DFT results

At the DFT-PBEsol level, ordered Mg0.5Cd0.5S0.25Se0.75 [No. 156] shows a theoretical E_g^dir of 1.225 eV.
According to DFT-r2SCAN, AuCoS2 [No. 194] has a lowest Γ-point phonon frequency excluding acoustic modes (imaginary reported as negative) of 42.77 cm⁻¹.
According to PET-MAD-S 1.6 (machine-learned potential), K2CaH3F [No. 71] (-0.5% (001) biaxial strain) has a lowest Γ-point phonon frequency excluding acoustic modes (imaginary reported as negative) of 60.69 cm⁻¹.
At the DFT-PBEsol level, MnGa2S2O2 [No. 5] (remark: not the ground state) shows a total magnetic moment per atom of 0.71 μ_B/atom.
At the HSEsol level, Ti2MoGa2 [No. 12] shows a density of states within about 0.2 eV of the Fermi energy of 0.427 states/eV per atom.
At the MACE-MPA-0 (machine-learned potential) level, ScV3O6 [No. 146] shows a transverse acoustic velocity v_T in polycrystalline form of 3.927 km/s and a Debye temperature from elastic wave velocities of 590.5 K.
According to MS-B86bl, CV2 [P-3m1] has a theoretical band gap of 0.00 eV. In experiments on VC0.5 (alloy, orthorhombic, Pbcn), the band gap is 0 eV (a metal, no gap).
According to PET-OMAD-S (machine-learned potential), RbSnH [No. 40] has a lowest Γ-point phonon frequency excluding acoustic modes (imaginary reported as negative) of 42.76 cm⁻¹.
According to DFT-r2SCAN, lanthanum oxyselenide (La2O2Se) [No. 139] has a lowest Γ-point phonon frequency excluding acoustic modes (imaginary reported as negative) of 72.10 cm⁻¹, an average κ_L at 300 K of 8.586 W/(m·K), a lattice contribution to the thermal conductivity normal to the c axis at 300 K of 10.63 W/(m·K), a phonon thermal conductivity along the c-axis at 300 K of 4.489 W/(m·K) and an average κ_L at 300 K (isotopically pure) of 8.761 W/(m·K).
According to r2SCAN+SOC, kotulskite (palladium monotelluride) [No. 194] (uniaxial strain ε = -0.75% along [0001]) (remark: doubtful) has an avg. Fermi velocity v_F of 5.353 10⁵ m/s.
At the AK13 level, Lu2YBiO6 [No. 146] shows an average high-frequency dielectric constant of 4.343, a mean long-wavelength refractive index of 2.084 and a birefringence (n_e − n_o) of -0.060.
According to DFT-r2SCAN, Fe2Pd3Zn [P4/mmm] has a lowest Γ-point phonon frequency excluding acoustic modes (imaginary reported as negative) of 79.79 cm⁻¹.